bare Ru(0001) versus methylated amorphous SiO2 (a model of SiOCH), with 2.8 Si-CH3 and 1.4 OH per nm², initial uptake of bis(ethylcyclopentadienyl)ruthenium after the inhibitor 1,2-ethanedithiol (100 Pa; a layer with a one-molecule gap in each cell wherever it stays), precursor at 10 Pa by transition-state theory on optB88-vdW//r2SCAN+rVV10 (no better than guessing on published processes) (remark: r2SCAN+rVV10 missed its lab check on sticking probabilities; first steps on ideal surfaces, not a film's selectivity; one patch of a glass that a learned potential made; the limits are for a further step that takes 1 s or no time; the slab may have a lower form; this approach missed its lab check on selectivity; uptake on Ru(0001) may be too high; uptake on SiOCH may be too high) → lower limit of log10 of the uptake-rate ratio Ru(0001)/SiOCH at 150 °C 14.4, orders of magnitude by which uptake on Ru(0001) is faster than on SiOCH at 150 °C, upper limit 18.1